low-density amorphous InGaZnO<sub>4</sub> (4.75 g/cm³), Ga atom (bonded to 4 O; 3.85 Å from the defect) at interstitial H (charge -1; as a hydroxyl; nearest metals Zn at 2.5 Å, Zn at 2.5 Å, Zn at 3.2 Å, Ga at 3.6 Å and In at 3.6 Å) | DFT-r2SCAN (remark: not checked against measurements; a learned potential made the glass; metals trap two of the electrons, and in HSE06 such forms are almost never as stable as charge +1; without the cell's charged background, about 0.2 eV higher per unit of positive charge; with the core hole its sign may differ) | initial-state gallium 1s core-electron binding energy minus its mean value in the film without defects: -0.21 eV | ΔE<sub>B</sub>(Ga 1s, initial state) with respect to the same site in the defect-free cell: -0.19 eV